r2SCAN on HSE06 geometries gives copper in an interstitial position complexed with substitutional silicon on the hafnium site (Cu<sub>i</sub>–Si<sub>Hf</sub>) in m-hafnium oxide (charge +2, spin 1/2, about C1 symmetry, nucleus: Cu with 5 O at 1.91 to 2.24 Å, 1 Si at 2.52 Å and 1 Hf at 2.74 Å, part of the defect and with the most spin) a N↑ − N↓ in the atom's Voronoi cell of 0.600 electrons.

HSE predicts that Ca on Si's site in 4H-SiC [P63mc] (4H polytype, charge 0, spin 1, on the quasi-cubic site of Si, about Cs symmetry, nucleus: Si with 4 C at 1.87 to 1.89 Å, 4.49 Å from the atom with the most spin, mean of 2 alike) has a N↑ − N↓ in the atom's Voronoi cell of 0.009 electrons, an atomic s spin population ρ<sub>s</sub> (PAW sphere) of 0.001 electrons, a PAW-sphere p spin population of the atom of 0.005 electrons and an atomic d spin population ρ<sub>d</sub> (PAW sphere) of 0.001 electrons.

HSE predicts that Au on Si's site next to Se on Si's site in diamond cubic Si [Fd-3m] (charge 0, spin 1/2, about Cs symmetry, nucleus: Au with 3 Si at 2.35 to 2.37 Å and 1 Se at 2.76 Å, part of the defect and with the most spin) (remark: sensitive to the k-mesh) has a N↑ − N↓ in the atom's Voronoi cell of 0.202 electrons, an atomic s spin population ρ<sub>s</sub> (PAW sphere) of -0.004 electrons, a PAW-sphere p spin population of the atom of 0.088 electrons and an atomic d spin population ρ<sub>d</sub> (PAW sphere) of 0.048 electrons.